DFT results

Sn2Cu3Si3P6 (I-43m) / DFT-HSE06 / computed minimum direct band gap: 0.53 eV
Zn2ZrTiN4 (Pc) / HSEsol / computed minimum direct band gap: 2.82 eV / computed fundamental gap including spin–orbit effects: 2.66 eV / D_calc: 6.05 g/cm^3 / formation energy with respect to competing phases: 24 meV per atom
AlCu3SiSe5 (Cc) / DFT-HSE06 / computed minimum direct band gap: 0.64 eV / computed fundamental gap including spin–orbit effects: 0.62 eV / D_calc: 4.94 g/cm^3 / formation energy with respect to competing phases: 67 meV per atom
Cs2C2O4 (Pbam) / r²SCAN+rVV10 / computed minimum direct band gap: 3.66 eV